Calculations on the point defect S_P (next to 4 Mo and 2 Ti) in TiMoP2 (space group Imm2) (1-in-18 replacement) with PBEsol yield a substitution energy of -0.06 eV.
With PBEsol, we obtain for the point defect Mg_Bi (site 2 of 2) in a sheet of Bi2InSbS2Te4 (1-in-4 replacement) a substitution energy of -0.54 eV.
With PBE, we obtain for Re substituting for Mo in a sheet of MoS2 (1 in 12) (remark: doubtful) a substitution energy of 1.82 eV.
Calculations on the point defect Ni_Ru in LaRuSi (space group P4/nmm) (1-in-8 replacement) with PBEsol yield a substitution energy of 0.16 eV.
With PBEsol, we obtain for the point defect S_N in Ti2CN (space group Pmmn) (1-in-8 replacement) a substitution energy of 2.37 eV.
With r²SCAN+D3(BJ), we obtain for Al substituting for Pt in PtSeTe (space group P3m1) (1 in 9) a substitution energy of -0.35 eV.
With LAK, we obtain for the point defect Si_In (site 1 of 5) in In5AlSb6 (space group P1) (1-in-10 replacement) (remark: doubtful: it includes the strain energy of another functional's geometry) a substitution energy of 1.83 eV.
With rev-vdW-DF2, we obtain for the point defect Se_I in paraelectric antimony sulfide iodide (1-in-8 replacement) a substitution energy of 1.68 eV.
With r²SCAN, we obtain for the point defect Pb_Ge in Ca4GeN4 (space group P2_1/c) (1-in-4 replacement) (remark: doubtful: it includes the strain energy of another functional's geometry) a substitution energy of 3.33 eV.
With PBEsol, we obtain for the point defect Cd_Li (site 1 of 2) in Li2SnWO6 (space group R3) (1-in-8 replacement) a substitution energy of 3.40 eV.
Calculations on Te substituting for P (next to 1 Mo, 4 Ta and 1 W) in Ta2WMoP4 (space group Amm2) (1 in 12) with PBEsol yield a substitution energy of 3.13 eV.
With PBEsol, we obtain for the point defect Zn_Au in Na3AuS2 (space group R-3c) (1-in-4 replacement) a substitution energy of 1.51 eV.
Calculations on the point defect Y_Lu in fluorite-type lutetium dihydride (1-in-8 replacement) with r²SCAN+SOC yield a substitution energy of -0.08 eV.
With LDA, we obtain for the point defect N_O in HfSiO (space group P4/nmm) (1-in-8 replacement) (remark: doubtful: it includes the strain energy of another functional's geometry) a substitution energy of 1.44 eV.
With r²SCAN, we obtain for the point defect P_Se (site 5 of 5) in Cd4Hg2SSe5 (space group P3m1) (1-in-15 replacement) a substitution energy of 2.07 eV.
With MACE-MPA-0+D3(BJ) (machine-learned potential), we obtain for the point defect Si_N in calcium nitride chloride (space group R-3m) (1-in-7 replacement) a substitution energy of 3.54 eV.
With PET-OMat-S+D3(BJ) (machine-learned potential), we obtain for Bi substituting for Se (site 1 of 4) in WMoS2Se2 (space group P3m1) (1 in 12) a substitution energy of 1.76 eV.
With PBE, we obtain for the point defect Mo_Ti (site 1 of 2) in Ti3NbSi8 (space group Cm) (1-in-6 replacement) a substitution energy of 1.33 eV.
With PBEsol, we obtain for the point defect In_Zn (next to 4 Se) in MgZn3S2Se2 (space group P3m1) (1-in-12 replacement) a substitution energy of 1.54 eV.
With PBE, we obtain for Ga substituting for Sn (next to 1 Si and 3 Sn) in Sn2GeSi (space group R3m) (1 in 14) a substitution energy of -0.36 eV.
Calculations on Co substituting for Al (site 2 of 2) in Sc2InAl2N5 (space group R3m) (1 in 8) with LDA yield a substitution energy of 3.14 eV.
Calculations on the point defect Te_As (site 2 of 3) in Al2PAs (space group Pm) (1-in-6 replacement) with SevenNet-0 (machine-learned potential) yield a substitution energy of 0.43 eV.
Calculations on Sb substituting for Se (next to 3 Mo) in TaMoS2Se2 (space group R3m) (1 in 8) with PBE+D3(BJ) yield a substitution energy of 1.62 eV.
With LDA, we obtain for the point defect In_Pb (next to 6 S) in Pb3S2Se (space group P-3m1) (1-in-12 replacement) (remark: doubtful: it includes the strain energy of another functional's geometry) a substitution energy of 0.44 eV.